Computed values

| compound | space group | system | method | result |
|---|---|---|---|---|
| tetragonal Ta₂Si | I4/mcm | +1.6% uniaxial strain along [100], other dimensions held | HSE06 | density of states within about 0.2 eV of the Fermi level 0.382 states/eV per atom; energy relative to the unstrained cell 4.226 meV/atom; uniaxial stress, positive in tension 5.415 GPa |
| ZrRhPdPt | Pmmm | - | r2SCAN+SOC | density of states within about 0.2 eV of the Fermi level 0.739 states/eV per atom |
| orthorhombic W₄Ir₂PtAg | Pmm2 | -1% biaxial strain in the (001) plane | r2SCAN-L | density of states within about 0.2 eV of the Fermi level 0.526 states/eV per atom |
| cubic TiRuRhAl | F4̄3m | - | PBEsol | density of states within about 0.2 eV of the Fermi level 0.070 states/eV per atom; shear modulus (Hill average) 128.3 GPa; Young's modulus (Hill average) 324.1 GPa; elastic constant C11 411.9 GPa; elastic constant C12 136.1 GPa; elastic constant C44 122.3 GPa |
| 3R-NbS2 | R3m | at 1 GPa | r2SCAN+D3(BJ) | density of states within about 0.2 eV of the Fermi level 0.915 states/eV per atom; mean Fermi velocity 2.254 10⁵ m/s |
| trigonal Zr₃STe₅ | P3m1 | - | LDA | density of states within about 0.2 eV of the Fermi level 0.304 states/eV per atom |
| D022 VAl3 | I4/mmm | +3.6% shear strain between [100] and [001] | r2SCAN | density of states within about 0.2 eV of the Fermi level 0.215 states/eV per atom; mean Fermi velocity 2.031 10⁵ m/s; energy relative to the unstrained cell 6.782 meV/atom; shear stress 4.192 GPa |
| hexagonal LaRuZn | P6̄2m | - | HLE17 | density of states within about 0.2 eV of the Fermi level 0.659 states/eV per atom |
| monoclinic In₂Se | C2/m | at 4 GPa | PBEsol | density of states within about 0.2 eV of the Fermi level 0.178 states/eV per atom; enthalpy relative to the Pnnm structure -76.31 meV/atom |
| cubic KrF₂ | Fm3̄m | - | rVV10 | density of states within about 0.2 eV of the Fermi level 3.146 states/eV per atom; mean Fermi velocity 0.869 10⁵ m/s; energy relative to the P42/mnm structure 622.0 meV/atom |
| rhombohedral Ti₂CoCuAl₄ | R3̄m | +1% biaxial strain in the (11-20) plane | MS0 | density of states within about 0.2 eV of the Fermi level 0.720 states/eV per atom |
| tetragonal Cu₅Al₄ | I4/mmm | -2% uniaxial strain along [100] | mBEEF | density of states within about 0.2 eV of the Fermi level 0.304 states/eV per atom |
| tetragonal HfPd₂In | P4/mmm | +1.5% uniaxial strain along [100] | PBEsol | density of states within about 0.2 eV of the Fermi level 0.508 states/eV per atom; mean Fermi velocity 4.099 10⁵ m/s; energy relative to the unstrained cell 1.084 meV/atom; uniaxial stress, positive in tension 1.082 GPa |
| MgNi2TaO6 | R3 | - | r2SCAN-L | density of states within about 0.2 eV of the Fermi level 0.226 states/eV per atom; spin polarisation near the Fermi level 100 %; largest spin moment on one atom 1.254 μB |
| tetragonal CaRhPdGe₂ | I4̄m2 | - | r2SCAN | density of states within about 0.2 eV of the Fermi level 0.530 states/eV per atom; shear modulus (Hill average) 42.66 GPa; Young's modulus (Hill average) 112.7 GPa; elastic constant C11 153.4 GPa; elastic constant C12 63.93 GPa; elastic constant C13 87.46 GPa |
| tetragonal PdPtNiGa | P4/nmm | - | r2SCAN | density of states within about 0.2 eV of the Fermi level 0.820 states/eV per atom |